Formula & Space group & System & Theory & Remark & ΔE$_{f}$ [eV] \\
\hline
SnSi6C2Ge5 & P1 & neutral C vacancy (next to 3 Si and 1 Sn), 28-atom cell, from the pure elements & r2SCAN & - & -0.35 \\
Ti3Se5 & P-1 & neutral Ti vacancy (site 4 of 4), 32-atom cell, Ti-rich & r2SCAN & - & 3.56 \\
monoclinic GeH$_{2}$S & Cm, No. 8 & S$_{\mathrm{Ge}}^{0}$, 36-atom cell, from the pure elements & LDA & doubtful: it includes the strain energy of another functional's geometry & 2.11 \\
In5GaAs3Sb3 & Cm & neutral In vacancy (site 1 of 5), 36-atom cell, from the pure elements & r2SCAN & doubtful & 2.62 \\
Na2NbVS4 & P-6m2 & neutral S vacancy (6-fold site), 32-atom cell, from the pure elements & HSE06 & doubtful: it includes the strain energy of another functional's geometry & 4.07 \\
rhombohedral AgAuBaMg & R3m, No. 160 & V$_{\mathrm{Mg}}^{0}$, 32-atom cell, from the pure elements & HSE06 & doubtful: it includes the strain energy of another functional's geometry & 1.13 \\
rhombohedral cesium lead fluoride & - & V$_{\mathrm{Pb}}^{0}$, 30-atom cell, from the pure elements & r2SCAN & doubtful & 4.44 \\
cubic MoV & Fd$\bar{3}$m, No. 227 & v$_{\mathrm{V}}^{0}$, 32-atom cell, V-rich & LDA & doubtful: it includes the strain energy of another functional's geometry & 3.88 \\
Bi$_{3}$InSb$_{2}$Te$_{9}$ & - & V$_{\mathrm{Te}}^{0}$ (site 2 of 9) in a sheet, 30-atom cell, from the pure elements & r²SCAN+rVV10 & doubtful: it includes the strain energy of another functional's geometry & 1.69 \\
Cs2K2HgAs2 & R-3m & neutral Cs-on-K antisite, 28-atom cell, from the pure elements & r²SCAN+D3(BJ)-ATM & - & 0.01 \\
AuNi5Te8 & I-4m2 & neutral Te vacancy (next to 4 Ni), 28-atom cell, from the pure elements & r2SCAN & - & 1.83 \\
rhombohedral In$_{2}$MgO$_{6}$Sn & R3, No. 146 & Mg$_{\mathrm{In}}^{0}$ (site 2 of 2), 40-atom cell, from the pure elements & PBEsol & - & -0.15 \\